Calculated properties

| compound | symmetry | case | functional | remark | result |
|---|---|---|---|---|---|
| PbZnTe2 | R3m | - | r2SCAN+D3(BJ) | - | reciprocal of the direction-averaged inverse hole effective mass 0.410 m_0 |
| orthorhombic BaAu2GaAl | Cmme | nickel replacing gold (4-fold site), 1 out of 12 | HSE | - | density of states N(E) averaged over approximately E_F ± 0.4 eV 0.456 states/eV per atom |
| rhombohedral Sr3Cr2O8 | R-3m | - | HSE | doubtful: differences from other cells or methods may come from unequal k-meshes, smearings or other settings | maximum local spin moment 1.044 Bohr magnetons |
| (110)-oriented monoclinic Ti2W2C3 surface | C2/m | t_film = 8.7 Å | HSE | doubtful: it includes the strain energy of another functional's geometry | γ_surf 3.25 J/m² |
| sudovikovite (PtSe2) | - | neutral oxygen interstitial, 27-atom supercell, Se-rich conditions | HSE06+D3(BJ) | doubtful: it includes the strain energy of another functional's geometry | defect formation energy 0.07 eV |
| hexagonal La6Pt4NiAuIn6 | P-62m | - | GGA-PBEsol | - | ΔH_f -0.87 eV per atom |
| (11-20)-oriented rhombohedral InAl2BAs4 surface | R3m | t_film = 7.9 Å | HSE | - | electron affinity (EA) 3.88 eV |
| (110)-oriented cubic Nb2WMo surface | Fm-3m | t_film = 9.0 Å | LDA | - | WF 4.35 eV |